Simulation summary

r²SCAN predicts that v_N-mediated F_N diffusion in hexagonal boron nitride (triply positive) (remark: r2SCAN's barrier changed by -0.39 eV from the smaller supercell to the larger, so it may not be converged in the cell's size; The guest and the vacancy have formal charges of one sign, so they may repel, and be kept together only by the definition; At the highest saddle the closed shell isn't the lowest electronic state) has an energy barrier for three-dimensional migration of 4.29 eV.
r²SCAN predicts that Ca10O(PO4)6 (P-6) has an energy above the hull (EAH) of 3 meV per atom, a cohesive energy of 5.87 eV atom⁻¹ and a ρ of 3.09 g/cm3.
r²SCAN gives ordered ZnSe₀.₇₅S₀.₂₅ (P4̄3m) a minimum Zn–S interatomic distance of 2.36 Å and a minimum Zn–Se interatomic distance of 2.45 Å.
r²SCAN predicts that Ca₂Pt₄Ge₃Si (001) (P4̄m2) (terminated by Ca over Pt and, on the other side, terminated by Ge over 2 Pt) has an average surface formation energy of 1.14 J/m2 and a mean direction-averaged surface stress (tensile positive) of -0.3 N/m.
r²SCAN gives ScB₂C₂ (100) (Pbam) (terminated by C over C, ScB and B) a surface formation energy of 2.77 J/m2.
r²SCAN predicts that Sr₂LaPt (101) (P4/nmm) (terminated by SrLa over Pt) has a vertical relaxation of surface lanthanum (negative towards the centre of the slab) of -0.24 Å and a vertical relaxation of surface strontium (negative towards the centre of the slab) of -0.12 Å.
r2SCAN+rVV10 gives Mn₂RhS₆ (C2/m) an energy per unit area required to peel a layer from the bulk of 21.1 meV/Å², an E_exf per atom of 69 meV per atom, an E_exf (lower-energy stacking) of 24.6 meV/Å², a N(EF) of the monolayer of 0.36 per eV per atom and a work function of the layer of 6.22 eV.
HSE predicts that SrFeRuO₆ (112̄2) (P312) (terminated by O over 2 O, from the bulk band edges) has a conduction band minimum below the vacuum level of 5.34 eV.
r2SCAN on a learned potential's paths gives B migration by the vacancy mechanism in Nb2Ru5GaB2 (P4/mbm) (path: the easiest that leads in all three directions) a migration barrier Em for 3D percolation of 4.28 eV.
HSE gives In on Nb's site in B-Nb2O5 (C2/c) (remark: further charges may be stable) a ZPL (e⁻ capture at q = -1) of 2.77 eV, a Franck-Condon shift dFC for capture of an electron by a center of charge -1 of 1.65 eV, an average phonon energy for electron capture in charge state -1 of 51 meV, a Huang–Rhys factor (lower bound) for electron capture in the -1 charge state of 32.3, a classical barrier for electron capture by multiphonon emission at a center of charge -1 of 0.19 eV and an emission peak energy for radiative electron capture in charge state -1 of 1.13 eV.
r2SCAN with HSE06 band edges gives a Se interstitial (Seᵢ) in palladium(II) selenide (P4₂/mbc) (in the growth regime where the defect forms most readily) (remark: further charges may be stable) a midgap formation energy of 2.14 eV.
r2SCAN+U+rVV10 gives VF4 (P21/c) a layer thickness between outermost atomic planes of 3.20 Å, an interlayer spacing in the crystal of 4.59 Å and a shortest interlayer contact of 2.86 Å.